With RPBE-D3//r2SCAN+rVV10, we obtain for SiHCl3 on GaN(0001) terminated by a 3:1 mix of OH and H2O on the top Ga atoms (coverage 0.95 per nm², reacted: split into SiOH2Cl2 (with OH from the surface, unbound) and Cl (on Ga), 1 Si-Cl bond opened) (remark: not checked against measurements; the slab has an unscreened polarization field; the surface is metastable, as it has a lower form; other products may be lower) a reactive chemisorption energy, gas-phase reference (negative = exothermic) of -1.30 eV.
With r2SCAN+rVV10, we obtain for acetylacetone (enol) adsorbed on hydroxylated α-Al2O3(1-102), with 4.1 terminal OH and 4.1 bridging OH per nm² (coverage 0.82 per nm², reacted: split into C5H7O2 (on Al) and H (on O), 1 O-H bond opened) (remark: not checked against measurements; other products may be lower) a reactive chemisorption energy, gas-phase reference (negative = exothermic) of -1.91 eV.
With RPBE-D3//r2SCAN+rVV10, we obtain for WCl5/AlN(10-10), clean surface (coverage 1.08 per nm², reacted: split into WCl4 (on Al and N) and Cl (on Al), 1 W-Cl bond opened) (remark: not checked against measurements; other products may be lower) a reactive chemisorption energy, gas-phase reference (negative = exothermic) of -6.10 eV.
With HSE06-D3//r2SCAN+rVV10, we obtain for CF adsorbate on Si(111) with a complete Si–H termination layer (coverage 0.87 per nm², reacted: CHF (with H from the surface, on Si)) (remark: not checked against measurements) a reactive chemisorption energy, gas-phase reference (negative = exothermic) of -3.38 eV.
Calculations on Ge(100)-(2×1) with one Cl on each dimer atom and adsorbed C2H4 (coverage 0.78 per nm², reacted: 2 of its C on 1 Ge, inserted into a surface bond, and in the surface 1 Ge-Ge bond opened) with rev-vdW-DF2//r2SCAN+rVV10 (remark: not checked against measurements; other products may be lower) yield a reactive chemisorption energy, gas-phase reference (negative = exothermic) of -0.56 eV.
Calculations on GaEt3 adsorbed on bare θ-TaN(0001), ending in Ta (coverage 1.12 per nm², reacted: split into GaC4H10 (on Ta), C2H4 (on Ta) and H (on Ta), 1 Ga-C and 1 C-H bonds opened) with vdW-DF2 (remark: the same calculation in r2SCAN+rVV10 missed its lab check; the surface is metastable, as it has a lower form; other products may be lower) yield a reactive chemisorption energy, gas-phase reference (negative = exothermic) of -3.81 eV.